{"compound": "orthorhombic ordered Au2In0.5Ga0.5Sn", "space_group": "Imma", "method": "r²SCAN", "⟨V_Bader⟩(Au) [Å^3]": 25.4, "⟨V_Bader⟩(In) [Å^3]": 18.5, "⟨V_Bader⟩(Ga) [Å^3]": 14.9, "⟨V_Bader⟩(Sn) [Å^3]": 20.6}